Task: estimate the DFT (PBEsol) result for V2Si [I4/mmm, #139].
Answer: density of electronic states g(E) within roughly 0.2 eV on either side of the Fermi level 0.594 states/eV per atom and mean Fermi speed 3.343 10⁵ m/s